DFT results

Task: estimate the DFT-r2SCAN result for Ca$_3$Ga$_2$Si$_4$ in #12.
Answer: field gradient Vzz (Ga) 1.06 ×10²¹ V/m², field gradient's asymmetry (Ga) 0.26, quadrupole coupling size (Ga) 4.37 MHz and highest NQR line (Ga) 2.21 MHz